monoclinic Mo$_4$STe$_7$ [Pm, monoclinic], 2D slab, number of layers: 1 by PBE+D3(BJ) => D(E) averaged from about 0.2 eV below to about 0.2 eV above E$_F$ 0.322 states/eV per atom
GeAlAsSe [P4/mmm], (110) surface, 8.2 Å film by optB88-vdW => D(E) averaged from about 0.2 eV below to about 0.2 eV above E$_F$ 0.259 states/eV per atom
trigonal TaNbN (11$\bar{2}$0) [P3m1, trigonal], slab thickness = 6.2 Å by PBEsol => D(E) averaged from about 0.2 eV below to about 0.2 eV above E$_F$ 0.775 states/eV per atom
PtZnGa8, (010) film, about 12 Å thick (on the ordered crystal's own axes), with Si for the outermost Ga by PBE => D(E) averaged from about 0.2 eV below to about 0.2 eV above E$_F$ 0.386 states/eV per atom
tetragonal Mo$_5$As$_4$ (110) [I4/m, tetragonal], slab thickness = 13.7 Å by PBE => D(E) averaged from about 0.2 eV below to about 0.2 eV above E$_F$ 0.610 states/eV per atom
orthorhombic Ni$_2$GeSi [Pmm2, orthorhombic] by PBE => D(E) averaged from about 0.2 eV below to about 0.2 eV above E$_F$ 0.310 states/eV per atom, average v$_F$ 5.822 10⁵ m/s
orthorhombic WGeSi [Cmcm, orthorhombic] by PBE => D(E) averaged from about 0.2 eV below to about 0.2 eV above E$_F$ 0.171 states/eV per atom
aluminum, film, in (111) orientation,, around 12 angstroms thick, outermost aluminum swapped out for indium by PBE => D(E) averaged from about 0.2 eV below to about 0.2 eV above E$_F$ 0.470 states/eV per atom
V2ZnAl [P4/mmm], (110) surface, 9.1 Å film by PW91 => D(E) averaged from about 0.2 eV below to about 0.2 eV above E$_F$ 0.807 states/eV per atom
IrNiSi$_2$, film, in (010) orientation,, around 12 Å in thickness, indices relative to the ordered structure's axes, outermost Ir exchanged for Co by PBE => D(E) averaged from about 0.2 eV below to about 0.2 eV above E$_F$ 0.468 states/eV per atom
orthorhombic Pd$_2$Al (010) [Pnma, orthorhombic], slab thickness = 8.2 Å by PBE => D(E) averaged from about 0.2 eV below to about 0.2 eV above E$_F$ 0.470 states/eV per atom
3R-niobium disulfide, 2D slab, 5 monolayers by PBE+D3(BJ) => D(E) averaged from about 0.2 eV below to about 0.2 eV above E$_F$ 0.854 states/eV per atom
rhombohedral RuNiSi$_4$ [R$\bar{3}$m, rhombohedral] by PBE => D(E) averaged from about 0.2 eV below to about 0.2 eV above E$_F$ 0.345 states/eV per atom
RuCoNiGe6 [Imm2], (110) surface, 13.1 Å film by rev-vdW-DF2 => D(E) averaged from about 0.2 eV below to about 0.2 eV above E$_F$ 0.491 states/eV per atom
cubic Li$_2$AuGa (110) [F$\bar{4}$3m, cubic], slab thickness = 6.5 Å by r2SCAN => D(E) averaged from about 0.2 eV below to about 0.2 eV above E$_F$ 0.355 states/eV per atom
Sb, (0001) film, about 15 Å thick, with As for the outermost Sb by PBEsol => D(E) averaged from about 0.2 eV below to about 0.2 eV above E$_F$ 0.162 states/eV per atom
Ti$_2$SiGe, film, in (010) orientation,, thickness ≈ 7 Å, indices referred to the ordered cell by rev-vdW-DF2 => D(E) averaged from about 0.2 eV below to about 0.2 eV above E$_F$ 0.813 states/eV per atom
B1 zirconium nitride (110), slab thickness = 11.4 Å by PBE => D(E) averaged from about 0.2 eV below to about 0.2 eV above E$_F$ 0.425 states/eV per atom
CeAl3 [Pm-3m], (111) surface, 5.0 Å film by r2SCAN (remark: doubtful) => D(E) averaged from about 0.2 eV below to about 0.2 eV above E$_F$ 2.317 states/eV per atom
orthorhombic nickel monosilicide (001) [Pnma, orthorhombic], slab thickness = 11.2 Å by PBEsol => D(E) averaged from about 0.2 eV below to about 0.2 eV above E$_F$ 0.388 states/eV per atom
orthorhombic TaNb$_3$S$_8$ (100) [Cmmm, orthorhombic], slab thickness = 4.2 Å by PBEsol (remark: doubtful) => D(E) averaged from about 0.2 eV below to about 0.2 eV above E$_F$ 0.836 states/eV per atom
AuCu3-type LaPd$_3$ (111), slab thickness = 4.8 Å by r2SCAN => D(E) averaged from about 0.2 eV below to about 0.2 eV above E$_F$ 0.318 states/eV per atom
tetragonal Ag$_2$CoSn (100) [P4/nmm, tetragonal], slab thickness = 8.2 Å by PBE => D(E) averaged from about 0.2 eV below to about 0.2 eV above E$_F$ 0.849 states/eV per atom
trigonal Ge$_3$C (11$\bar{2}$0) [P3m1, trigonal], slab thickness = 9.0 Å by PBEsol => D(E) averaged from about 0.2 eV below to about 0.2 eV above E$_F$ 0.236 states/eV per atom
B2 cobalt monosilicide (110), slab thickness = 11.7 Å by PBEsol => D(E) averaged from about 0.2 eV below to about 0.2 eV above E$_F$ 0.620 states/eV per atom, spin polarization ratio near the Fermi energy -14.82 %, largest atomic spin magnetic moment 0.601 μ_B
trigonal NiCuIn [P3m1, trigonal] by LDA => D(E) averaged from about 0.2 eV below to about 0.2 eV above E$_F$ 0.502 states/eV per atom
rhombohedral nickel monoaluminide [R$\bar{3}$m, rhombohedral] by optB88-vdW => D(E) averaged from about 0.2 eV below to about 0.2 eV above E$_F$ 0.393 states/eV per atom, average v$_F$ 6.477 10⁵ m/s
Cu3Pt [Pm-3m] by PBEsol => D(E) averaged from about 0.2 eV below to about 0.2 eV above E$_F$ 0.448 states/eV per atom, average v$_F$ 5.893 10⁵ m/s
orthorhombic CaSn [Cmcm, orthorhombic] by LDA => D(E) averaged from about 0.2 eV below to about 0.2 eV above E$_F$ 0.499 states/eV per atom
monoclinic MnPd$_4$Zn (010) [P2$_1$/m, monoclinic], slab thickness = 8.3 Å by r2SCAN (remark: not the ground state) => D(E) averaged from about 0.2 eV below to about 0.2 eV above E$_F$ 0.288 states/eV per atom, largest atomic spin magnetic moment 4.282 μ_B
CaLaCd$_2$, film, in (110) orientation,, thickness ≈ 11 Å by r2SCAN => D(E) averaged from about 0.2 eV below to about 0.2 eV above E$_F$ 0.613 states/eV per atom
tetragonal In$_3$GaBi$_4$ (001) [I$\bar{4}$2m, tetragonal], slab thickness = 14.7 Å by r²SCAN+D3(BJ) (remark: doubtful) => D(E) averaged from about 0.2 eV below to about 0.2 eV above E$_F$ 0.226 states/eV per atom